First-principles data

Within r2SCAN meta-GGA, β-GaAlO<sub>3</sub> is found to have a ΔH<sub>f</sub> of -2.67 eV atom⁻¹.
Ag<sub>3</sub>NiSbO<sub>5</sub> in C2/m, No. 12 was studied in r2SCAN meta-GGA, where its mean atomic volume equals 13.5 Å^3/atom.